Simulation summary

Crystal & Space group & Method & m$_{orb}$(Co) for M ∥ b [μ_B] & Local orbital moment on Co with [0.20 0 1] as the spin quantisation axis [μ_B] & Local orbital moment on Ru with [0.20 0 1] as the spin quantisation axis [μ_B] \\
\hline
CoRuIr3 & C2/m & r2SCAN with spin–orbit coupling & 0.077 & 0.087 & 0.005 \\